Computed values

formula & space group & method & formation energy per atom [eV/atom] \\
\hline
KCuTe & P6̄m2 & r²SCAN & -0.70 \\